DFT results

Crystal & Space group & Method & Formation energy [eV atom⁻¹] \\
\hline
InMg2CuSe4 & Pmn21, no. 31 & DFT (r2SCAN) & -0.99 \\
LaTlO2 & P63/mmc, no. 194 & hybrid DFT (HSE06) & -2.26 \\
Ti2CaO4 & I4122, no. 98 & DFT (r2SCAN) & -3.15 \\
ThRaF6 & R-3, no. 148 & r2SCAN+rVV10 & -4.30 \\